Calculated properties

compound	space group	system	method	remark	ΔE vs. I-4 order [meV atom⁻¹]
Al4Si2SeS	I-42m	-	DFT (LDA)	doubtful: it includes the strain energy of another functional's geometry	19.71
MgAl2Se4	Aem2	-	TPSS	doubtful: it includes the strain energy of another functional's geometry	19.02
Ag2CuPS4	Fmm2	-	vdW-DF3-opt2	doubtful: it includes the strain energy of another functional's geometry	36.06
Li2TlGaSe4	Aem2	-	DFT-PBEsol	-	27.71
BeZnSnGeP4	Ama2	-	HSEsol	doubtful: it includes the strain energy of another functional's geometry	31.29
MgZnSn2As4	Aem2	-	DFT-HSE06	doubtful: it includes the strain energy of another functional's geometry	26.77
MgAg2GeSe4	Fmm2	-	sX-LDA	doubtful: it includes the strain energy of another functional's geometry	22.67
SnGeSi6	C2	C2-ordered	DFT-HSE06	doubtful: it includes the strain energy of another functional's geometry	-1.869